First-principles data

* Ti3VS4Te4 (P3m1, trigonal): rVV10 density of electronic states g(E) within roughly 0.4 eV on either side of the Fermi level 0.629 states/eV per atom, spin polarisation near the Fermi level 7.25 %, maximum site-projected spin moment 0.912 Bohr magnetons
* intermetallic MoPd12 (Im-3, cubic): r2SCAN-L density of electronic states g(E) within roughly 0.4 eV on either side of the Fermi level 1.231 states/eV per atom
* LaFeIrSi2 (lanthanum iron iridium silicide) (C2, monoclinic): OFR2 density of electronic states g(E) within roughly 0.4 eV on either side of the Fermi level 0.519 states/eV per atom
* FeNi2B (iron nickel boride) (Pnma, orthorhombic), (001) in-plane biaxial strain of +1.5%, no out-of-plane cell relaxation: DFT (PBEsol) density of electronic states g(E) within roughly 0.4 eV on either side of the Fermi level 0.800 states/eV per atom, spin polarisation near the Fermi level -48.96 %, maximum site-projected spin moment 2.355 Bohr magnetons, ΔE vs. the undeformed cell 6.553 meV per atom, mean in-plane stress σ_∥ (positive = tensile) 7.431 GPa
* Co2O3 (Ia-3), on the lattice of Mn2O3: r2SCAN meta-GGA density of electronic states g(E) within roughly 0.4 eV on either side of the Fermi level 0.366 states/eV per atom, spin polarisation near the Fermi level -15.19 %, maximum site-projected spin moment 1.928 Bohr magnetons
* intermetallic BaCa3Pt6Cu2 (R3m, rhombohedral): DFT (PBEsol) density of electronic states g(E) within roughly 0.4 eV on either side of the Fermi level 0.476 states/eV per atom
* V3Se4 (vanadium selenide) (P-1, triclinic), +2.25% axial strain along [100] at fixed cross-section: r2SCAN meta-GGA density of electronic states g(E) within roughly 0.4 eV on either side of the Fermi level 0.466 states/eV per atom, maximum site-projected spin moment 2.034 Bohr magnetons
* Ru5NiSi6 (ruthenium nickel silicide) (C2/m, monoclinic), +2% [010] uniaxial strain: DFT (PBEsol) density of electronic states g(E) within roughly 0.4 eV on either side of the Fermi level 0.432 states/eV per atom, ΔE vs. the undeformed cell 3.158 meV per atom, stress along the uniaxial loading direction (positive for tension) 4.325 GPa
* AlIn6Sb6As (R3m, rhombohedral), under an applied pressure of 2 GPa: r2SCAN meta-GGA density of electronic states g(E) within roughly 0.4 eV on either side of the Fermi level 0.049 states/eV per atom
* CeIr3 (R-3m), +0.8% uniaxial strain along [11-20]: r2SCAN meta-GGA density of electronic states g(E) within roughly 0.4 eV on either side of the Fermi level 1.395 states/eV per atom, ΔE vs. the undeformed cell 0.630 meV per atom, stress along the uniaxial loading direction (positive for tension) 0.962 GPa
* Mn3GeSn2 (P6/mmm, hexagonal), without spin polarization: optB88-vdW density of electronic states g(E) within roughly 0.4 eV on either side of the Fermi level 1.692 states/eV per atom
* In5Zn (Pmma): optPBE-vdW density of electronic states g(E) within roughly 0.4 eV on either side of the Fermi level 0.424 states/eV per atom